Calculated properties

hexagonal perovskite barium nickelate, (11$\bar{2}$0) biaxial strain, ε = -2% by PBEsol (remark: doubtful: the result may have an error that comes from the set-up or the analysis) => electron effective mass m* 1.22 m₀
Rn (P6$_{3}$/mmc) by LDA => electron effective mass m* 0.25 m₀
rock-salt NaF (Fm-3m), +1.6% biaxial strain in the (001) plane, other dimensions held by PBEsol => electron effective mass m* 0.56 m₀
chalcopyrite magnesium silicon phosphide (I$\bar{4}$2d), -4.5% axial strain in the [110] direction by PBEsol => electron effective mass m* 0.34 m₀
Pb$_{3}$CdS$_{3}$Se (R3m), keeping the MgPb$_{3}$S$_{3}$Se lattice by r2SCAN => electron effective mass m* 0.27 m₀
Nb$_{2}$Se$_{5}$ (Pmmn) by mBEEF => electron effective mass m* 0.52 m₀
Pt$_{4}$Na$_{2}$SeS$_{5}$ (Cm) by r2SCAN => electron effective mass m* 0.40 m₀
Cu2HgSiSSe3 (Cm) by r²SCAN-L (remark: doubtful: the gap is so narrow that the bands may be inverted) => electron effective mass m* 0.08 m₀
NbTaSr$_{2}$N$_{2}$O$_{4}$ (P4cc), pressurized to 5 GPa by r²SCAN+rVV10 => electron effective mass m* 0.56 m₀
CoAu3C6N6 (P-31m) by revTPSS => electron effective mass m* 1.57 m₀
Ga3AlTeSe3 (P3m1) by rev-vdW-DF2 => electron effective mass m* 0.11 m₀
C$_{4}$H$_{12}$Cl$_{2}$CoN$_{20}$ (P4nc), pressurized to 16 GPa by PBEsol => electron effective mass m* 0.98 m₀
gamma-magnesium hydride by WC => electron effective mass m* 0.52 m₀
CaSrO4 (C2/m), at 12 GPa by PBEsol => electron effective mass m* 0.61 m₀
Lu$_{2}$CCl$_{2}$ (R$\bar{3}$m), pressurized to 2 GPa by TASK => electron effective mass m* 0.52 m₀
C6H4N2O (P21/c) by mTASK (remark: doubtful) => electron effective mass m* 6.17 m₀